Simulation summary

cubic Ru2VTi (Fm-3m) | DFT-PBE | formation energy referenced to the Pm-3m phases of VRu and TiRu 17.81 meV per atom